{"formula": "Pt3Cu", "sg": "Cmmm", "xc": "r2SCAN", "average volume per atom [Å3/atom]": 14.5}
{"formula": "intermetallic VNi2Zn", "sg": "P4/mmm", "xc": "PBEsol", "average volume per atom [Å3/atom]": 11.5}
{"formula": "Pb5Se4Te", "sg": "R-3m", "case": "under 8 GPa", "xc": "PET-MAD-S 1.6 (machine-learned potential)", "average volume per atom [Å3/atom]": 26.9}
{"formula": "MnRh2Al3", "sg": "P4/mmm", "case": "-0.75% biaxial strain in the (001) plane", "xc": "HISS", "average volume per atom [Å3/atom]": 13.6}
{"formula": "mercury phosphide (HgP2)", "sg": "Pna2_1", "xc": "PET-OMat-S (machine-learned potential)", "average volume per atom [Å3/atom]": 23.9}
{"formula": "magnesium mercury telluride (MgHgTe2)", "sg": "Pmn2_1", "xc": "SevenNet-l3i5 (machine-learned potential)", "average volume per atom [Å3/atom]": 33.0}
{"formula": "barium strontium oxide (BaSrO4)", "sg": "Pmmm", "case": "1/1 superlattice", "xc": "PBEsol", "average volume per atom [Å3/atom]": 16.5}
{"formula": "intermetallic MgTaRu2", "sg": "Fm-3m", "xc": "SG4", "average volume per atom [Å3/atom]": 14.9}